Simulation summary

With RPBE on rescaled r2SCAN geometries, we obtain for I bound to the Ti vacancy in Al$_3$Ti (I4/mmm) (remark: not checked against measurements; the lowest interstitial has a host atom off its site, which may take a high barrier to reach; a lower, broken-up form of the interstitial isn't counted) a log10 of the vacancies per host atom needed to trap half of the I (100 °C) of -41.4, a log10 of the vacancies per host atom needed to trap half of the I (400 °C) of -23.4 and a log10 of the vacancies per host atom needed to trap half of the I (800 °C) of -15.0.